Ba2CuWO6 (barium copper tungsten oxide) (I4/mmm), neutral O vacancy defect (VO) (5-fold site), simulation box of 30 atoms; r2SCAN; calculated gap between filled and empty levels 0.000 eV
ZrTi2H4 (zirconium titanium hydride) (Fd-3m), Sn-on-Ti substitution (SnTi), substituted fraction x = 1/16; LDA; calculated gap between filled and empty levels 0.000 eV
ordered Ga0.875Al0.125As0.875Sb0.125 (R3m); r2SCAN; calculated gap between filled and empty levels 0.134 eV
Ba3NiO4 (barium nickel oxide) (R-3c), K-on-Ba substitution (KBa), substituted fraction x = 1/12; HSE06; calculated gap between filled and empty levels 0.951 eV; net spin moment of the cell 9 μB; largest spin moment on one atom 1.843 μB
ordered Sn0.25Ge0.75Te (Pm), Al-on-Ge substitution (AlGe) (site 2 of 3), substituted fraction x = 1/12; HSE06; calculated gap between filled and empty levels 0.000 eV
ordered Ge0.75Si0.25 (Pmma), Ga-on-Ge substitution (GaGe) (site 3 of 3), substituted fraction x = 1/24; GFN1-xTB (tight binding); calculated gap between filled and empty levels 0.000 eV
ordered Ga0.875Al0.125As0.125Sb0.875 (R3m), neutral Al antisite on the Sb site (AlSb) (site 7 of 7), simulation box of 48 atoms; r2SCANh; calculated gap between filled and empty levels 0.000 eV
Ga5AlP2As4 (P3m1), neutral P interstitial, 36-atom cell; WC; calculated gap between filled and empty levels 0.000 eV
RbICl (P-1), Ba-on-Rb substitution (BaRb), substituted fraction x = 1/10; vdW-DF-C09; calculated gap between filled and empty levels 0.443 eV
chalcopyrite CuTlS2, neutral S vacancy defect (VS), simulation box of 32 atoms; optB86b-vdW; calculated gap between filled and empty levels 0.000 eV
InGa2B2As5 (Cm); PBEsol (remark: doubtful: it relaxed to a cell whose proportions differ from the given one's by over 8%); calculated gap between filled and empty levels 0.000 eV
Y2OBr2, neutral Br vacancy (4-fold site) in a sheet, 20-atom cell; r2SCAN+D3(BJ)-ATM; calculated gap between filled and empty levels 0.000 eV